1. adsorbate-free W(100), one impact of a neutral 15 eV He atom, incident along the normal, on a line that passes 0.35 Å from W 1.5 Å below the top and 1.87 Å from W 3.1 Å below the top, slab at 0 K, at the moment of the greatest force on the projectile: RPBE on r²SCAN geometries (remark: not checked against measurements; one trajectory, not a mean) potential energy relative to the slab at rest and the projectile at infinity 13.59 eV